* CuAlTe2 (space group I-42d), -1.2% uniaxial strain along [110]: HSE calculated smallest direct gap 1.970 eV [observed: unstrained CuAlTe2 (I-42d): band gap = 2.06 eV]
* SnPdCu₂ (space group P2₁/m), biaxially strained by -0.5% in the (001) plane: r²SCAN volume 14.7 Å³ per atom
* MnYS₃ (space group Pm3̄m): GGA-PBE density of states within about 0.2 eV of the Fermi level 0.252 states/eV per atom, spin polarisation near the Fermi level -15.99 %, largest spin moment on one atom 3.270 μB
* SnSi₆C₇ (space group I4̄m2), biaxially strained by -1% in the (001) plane: GFN1-xTB (tight binding) calculated band gap 1.77 eV